1. vacancy of N in free-standing monolayer ZrNCl (β): dielectric-dependent range-separated hybrid r²SCAN (remark: a further charge may be stable) most stable charge with Fermi level in mid gap 1 e, highest stable charge 2 e, lowest stable charge 0.00 e
2. gaseous NiCl2(OMe2): ωB97M-V//PBE0-D3(BJ) energy of the broken-symmetry singlet relative to the triplet 61.1 kJ/mol
3. Pt(111) (clean) vs. a-SiO2 (4.1 OH nm⁻²), initial uptake of tricarbonyl(trimethylenemethane)ruthenium after the inhibitor aniline (100 Pa; a layer with a one-molecule gap in each cell wherever it stays), precursor pressure at the surface 10 Pa: transition-state theory on rev-vdW-DF2//r²SCAN+rVV10 (no better than guessing on published processes) (remark: this method missed its lab check on sticking probabilities; first steps on ideal surfaces, not a film's selectivity; one patch of a glass that a learned potential made; the limits are for a further step that takes 1 s or no time; the reference surface relaxed to a lower form; the slab has a lower form; this approach missed its lab check on selectivity) lower limit of log10 of the uptake rate on Pt(111) over that on SiO2 (350 °C) 7.5, upper limit of log10 of the uptake rate on Pt(111) over that on SiO2 (350 °C) 11.6
4. 3C-silicon carbide, germanium-on-silicon substitution, neutral defects at 1e20 cm⁻³: HSE06 (partly with r²SCAN force constants) + T-matrix and Boltzmann transport (remark: the same calculation in r2SCAN missed its lab check) mean phonon-defect scattering rate from the mass change alone (2 THz) 0.19 ns⁻¹, mean phonon-defect scattering rate from the mass change alone (3 THz) 1.2 ns⁻¹, mean phonon-defect scattering rate from the mass change alone (4 THz) 5.6 ns⁻¹, mean phonon-defect scattering rate from the mass change alone (6 THz) 100 ns⁻¹, mean phonon-defect scattering rate from the mass change alone (8 THz) 120 ns⁻¹, mean phonon-defect scattering rate from the mass change alone (12 THz) 50 ns⁻¹
5. baddeleyite-type hafnia, interstitial iron, charge -1, spin 1/2, about C1 symmetry, nucleus: O with 4 Hf at 2.18 to 2.26 Å and 1 Fe at 2.20 Å, 2.2 Å from the atom with the most spin: r²SCAN on HSE06 geometries (remark: in a test radical the isotropic part was over 25% off the all-electron value) isotropic ¹⁷O hyperfine coupling a -41.3 MHz, axial ¹⁷O hyperfine coupling b (A∥ = a + 2b) -6.15 MHz
6. rocksalt lutetium bismuthide (space group Fm-3m, #225): PBEsol + Boltzmann transport with electron-phonon scattering (remark: the same calculation in r2SCAN missed its lab check on Hall coefficients for a constant mean free path; without dispersion, so weakly bound layers or chains may lie too far apart) ordinary weak-field Hall coefficient at 295 K (negative if electron-like) 14.8 ×10⁻¹⁰ m³/C, phonon-limited Hall mobility at 295 K 74 cm²/(V s)
7. densified form of amorphous SiO2, one H2 molecule, diffusion bottleneck of a single cell, in an Si10O10 ring, centered 1.84 Å from the closest atom of the guest-free glass, closest contact d(H–O) = 2.16 Å: r²SCAN+rVV10 (remark: not checked against measurements; the glass is a bond-switching model) barrier to permeation (highest point of the easiest path through the glass, relative to the free gas) 0.71 eV, barrier to diffusion (highest point of the easiest path through the glass, relative to the lowest site) 0.81 eV, zero-point correction to the barrier to permeation 0.14 eV
8. cubic SiC (3C, F-43m) doped with 4.5×10²⁰ cm⁻³ In (0.926% of the C sites), periodically doped with neutral impurities, r2SCAN cell parameters from before doping, excluding SOC: r2SCAN meta-GGA (remark: not checked against measurements) calculated mean energy of the majority-spin In p level in the gap (above the valence band edge) 1.21 eV, calculated bottom of the majority-spin In p level in the gap (above the valence band edge) 1.16 eV, calculated top of the majority-spin In p level in the gap (above the valence band edge) 1.27 eV, filling of the majority-spin In p level in the gap 100 %, share on In of the majority-spin In p level in the gap 30 %
9. Mo (110), bare, reaction RuCp2 → C10H9Ru* + H* (by C-H scission; RuCp2 = bis(cyclopentadienyl)ruthenium), 1.12 nm² of surface per supercell: RPBE//r²SCAN+rVV10 (remark: r2SCAN+rVV10 missed its lab check on barriers; crowded by its periodic images; the adsorbed molecule has a nearly broken bond) activation barrier (from the adsorbed state) 0.64 eV
10. gas-phase dissociative electron attachment e⁻ + TiCl3(SMe) → TiCl3 + SMe⁻: ωB97M-V//ωB97X-D3(BJ) (remark: not checked against measurements; unsure, as CCSD(T) disagrees) thermochemical threshold energy at 0 K 0.63 eV
11. atomic H adsorbed on Si-terminated tetragonal MoSi2(112) precovered with 3.2 CH per nm², slab area 1.24 × 10⁻¹⁴ cm² per cell: rev-vdW-DF2 shortest bond from adsorbate H to surface Si 1.51 Å
12. gaseous CdCl, name: cadmium monochloride: ωB97M-V//ωB97X-D3(BJ) Cd 5s share of the extra electron's orbital in the relaxed anion 70 %, Cl 3p share of the extra electron's orbital in the relaxed anion 23 %, share of the extra electron's orbital in the relaxed anion that lies outside the free atoms' occupied shells 7 %, root-mean-square radius of the extra electron's orbital in the relaxed anion 2.2 Å
13. gas-phase EI fragmentation CoO2 + e⁻ → [CoO]⁺ + O + 2e⁻: CCSD(T)//ωB97X-D3(BJ) (remark: not checked against measurements; a ground state's spin is unsure) thermochemical threshold energy at 0 K 11.97 eV
14. Si + Sb system (two neutral atoms in free space), pair energy minus the sum of the isolated-atom energies, lowest state found: scalar-relativistic PBE0 (remark: not checked against measurements) interaction energy (1.3 Å apart) 34.30 eV, interaction energy (1.4 Å apart) 22.49 eV, interaction energy (1.5 Å apart) 14.13 eV, interaction energy (1.6 Å apart) 8.201 eV, interaction energy (1.8 Å apart) 1.267 eV, interaction energy (2 Å apart) -1.687 eV
15. silver (space group Fm-3m, #225), As substituting for Ag at an intrinsic stacking fault (ISF) on (111), vs. its position in the bulk host: PBEsol on rescaled r²SCAN geometries (VASP) (remark: not checked against measurements) site energy (1.2 Å from the fault's middle, in hexagonal stacking) -0.073 eV, site energy (3.6 Å from the fault's middle, in cubic stacking) -0.036 eV
16. GeH4 adsorbed on the clean, buckled-dimer Ge(100)-p(2×2) surface, coverage 0.78 per nm², reacted: split into GeH3 (on Ge) and H (on Ge), 1 Ge-H bond opened: r²SCAN+rVV10 (remark: this method missed its lab check; other products may be lower) reactive adsorption energy from the gas (negative if exothermic) -1.38 eV